Calculated properties

A surface N atom (bonded to 2 H and Si, and to Si of the adsorbate; 0.9 Å below the adsorbate-free surface's top heavy atom) beside intact adsorbed SiH2Cl2 on amorphous Si3N4 with NH2 and NH surface densities of 4.3 and 4.3 nm⁻², respectively (adsorbate coverage of 0.86 per nm²) was studied in PBEsol ΔSCF on r2SCAN+rVV10 geometries (remark: its lab check passed, but had no case like this; one small patch, and a learned potential made the glass; the surface is metastable, as it has a lower form), where its N 1s XPS peak position on a binding-energy scale zeroed at the adsorbate-free surface's vacuum level and calibrated with one measured line equals 403.25 eV and its XPS chemical shift of N 1s from the substrate component equals 2.08 eV.